| compound | space group | case | functional | remark | result |
|---|---|---|---|---|---|
| ordered ZnSe0.25S0.75 | No. 215 | substitutional As impurity at the Se site (As_Se), ordered alloy | r²SCAN | this charge state isn't settled | Q_Bader(As), q = +1 -0.42 e |
| aqueous conversion of [Ca(C2H4NO2)(H2O)5]⁺ (pentagonal bipyramidal, singlet, ligand bound by 2 carboxyl O) to [Ca(C2H4NO2)(H2O)6]⁺ (capped trigonal prismatic, singlet, ligand bound by 1 carboxyl O) | - | balanced by liquid water; ligand, in any protonation state: glycinate | PBE0-D3(BJ)/SMD//B3LYP-D4 with no outer waters | not checked against measurements | standard Gibbs free energy change at 25 °C 0.4 kJ mol⁻¹ |
| short-circuited MoSi2(001)/HfO2(001)/MoSi2(001) capacitor with a ferroelectric Pca2_1 film and Si-terminated electrodes | - | 8 cation planes thick, tetragonal MoSi2 strained to fit the film, abrupt single-domain model, polarization counted from cubic fluorite | RPBE on r2SCAN+rVV10 geometries | the same calculation in r2SCAN+rVV10 missed its lab check; includes any change in the interface's bonding | electron barrier change ΔΦn upon polarization switching (away from the electrode minus toward it) -0.65 eV |
| ceria (CeO2) | Fm-3m | Mg on Ce's site | HSE06 | this charge state isn't settled | d_min(Mg–O), q = 0 2.05 Å; Mg displacement from the ideal lattice site, charge state 0 0.49 Å; d_min(Mg–O), q = -2 2.35 Å; Mg displacement from the ideal lattice site, charge state -2 0.03 Å |
| gas-phase dissociative electron attachment e⁻ + SiMe2(CF3) → SiMe(CF3)⁻ + CH3 | - | - | ωB97M-V//ωB97X-D3(BJ) | not checked against measurements | minimum energy thermochemically required for the reaction at 0 K 1.34 eV |
| β-Si3N4(0001) with 6.0 NH2/nm² and 6.0 NH/nm² | - | band of the skeletal bend at N bonded to two C and Si (mixed with the skeletal bend at Si bonded to C and three N; one mode per cell) at the reacting site after the step N-H* + SiMe2(NMe2)2 → N-SiMe(NMe2)2* + CH4, 1.5 nm² per periodic cell | rev-vdW-DF2 | not checked against measurements; the product may have lower forms | IR intensity per cell from the dynamic dipole normal to the surface 2.5 km/mol |
| CH3N(CH3)CH2C(CH3)(O)O* + O* → CH3N(CH2)CH2C(CH3)(O)O* + OH* on Cu(111) | - | - | RPBE//rev-vdW-DF2 | - | activation energy relative to the separately adsorbed reactants 0.86 eV |
| reaction cyclo[C(C(C)(CH2))CH(O)CC(C)CHCH]* → CH2C(C)CCHCHC(C)CCHO* on Ru(0001) | - | - | harmonic transition-state theory on r2SCAN+rVV10//rev-vdW-DF2 | the same calculation in rev-vdW-DF2 missed its lab check on barriers | log10 k_fwd (s⁻¹) at 200 °C 9.2; log10 k_fwd (s⁻¹) at 300 °C 10.0; log10 k_fwd (s⁻¹) at 400 °C 10.5; log10(k_rev/s⁻¹) at 300 °C 3.2 |
| clean α-Al2O3(0001) | - | C atom (bonded to H and 2 C, and to Al of the surface) of intact adsorbed benzene, 0.73 nm⁻² coverage | HSE06 ΔSCF on r2SCAN+rVV10 geometries | not checked against measurements | core-level C 1s binding-energy shift (relative to C bonded to H and 2 C in gaseous C6H6) 0.26 eV |
| titanium aluminide | No. 123 | freestanding NW (wire axis ∥ [001], D = 0.78 nm), indices of the four-atom cell, 12 atoms per repeat, as Al6Ti6 | r²SCAN | magnetic here, unlike the bulk, perhaps spuriously | maximum atomic magnetic moment 1.31 μ_B; lowest signed atom-resolved magnetic moment (positive along the largest moment) -1.31 μ_B; signed sum of atomic magnetic moments in the 12-atom cell 0.00 μ_B |
| amorphous HfF4 | - | reaction Hf* + 4 F* + 3 Zn(C2H5)2(g) → Hf vacancy + HfF(C2H5)3(g) + 3 ZnF(C2H5)(g) at a top Hf atom (originally bonded to 6 F), 1.39 nm² slab cell | RPBE//r2SCAN+rVV10 | r2SCAN+rVV10 missed its lab check on which materials etch; one site of one small amorphous model | net reaction energy per atom removed 4.34 eV |
| gas-phase reaction MoOCl4 + H2O → MoOCl3(OH) + HCl | - | - | transition-state theory on ωB97M-V//PBE0-D3(BJ) | not checked against measurements; the barrier from the reactants' complex may be much higher | log10 of the pseudo-first-order rate coefficient (s⁻¹) at 200 °C under 100 Pa of the co-reactant -0.3; log10 of the pseudo-first-order rate coefficient (s⁻¹) at 300 °C under 100 Pa of the co-reactant 0.2; log10 of the pseudo-first-order rate coefficient (s⁻¹) at 400 °C under 100 Pa of the co-reactant 0.6 |